Formula & Symmetry & Case & observed & Theory & Theoretical energy band gap [eV] \\
\hline
thortveitite-type Ca₂As₂O₇ & C2/m, monoclinic & - & - & hybrid DFT (HSE06) & 5.7 \\
RaCu2O2 & I41/amd & - & - & hybrid DFT (HSE06) & 2.6 \\
fergusonite YNbO₄ & - & - & optical gap 4.3 eV (luminescence excitation spectrum) & an optimally tuned hybrid with spin-orbit coupling & 5.8 \\
α-MoSi₂ & I4/mmm, tetragonal & - & - & DFT (r2SCAN) & 0.0 \\
NASICON-type KHf₂(PO₄)₃ & - & start: HSE06 & - & GW (G0W0 from HSE06) & 8.9 \\
delta′-SrSiO₃ & - & - & - & hybrid DFT (HSE06) & 6.5 \\
Ba4Bi2O & I4mm & - & - & hybrid DFT (HSE06) & 1.1 \\
hexagonal intermetallic HfZr₃ & P6₃/mmc, hexagonal & - & - & DFT (r2SCAN) & 0.0 \\
luzonite Ga₃AlAs₄ & - & - & Ga0.75Al0.25As (alloy, F-43m): band gap 1.81 eV (film, 300 K, direct, reflectivity) & DFT (r2SCAN) & 1.3 \\
cubic ZnTe & - & - & band gap 2.25 eV (sphalerite, at Γ) & hybrid DFT (HSE06) & 2.2 \\
zinc-blende CdS & - & - & band gap 2.42 eV (sphalerite, 298 K) & hybrid DFT (HSE06) & 2.1 \\
brannerite-type CdV₂O₆ & - & - & - & hybrid DFT (HSE06) & 3.7 \\
rhombohedral Cd₅SeS₄ & R3m, rhombohedral & - & - & hybrid DFT (HSE06) & 1.7 \\
cubic Ca₃SbI₃ & I4₁32, cubic & - & - & DD-r²SCANH with spin-orbit coupling & 2.9 \\
NaCl-type ThN & - & - & - & DFT (r2SCAN) & 0.0 \\
hexagonal intermetallic Co₃InSn₂ & P6/mmm, hexagonal & - & - & DFT (PBEsol) & 0.0 \\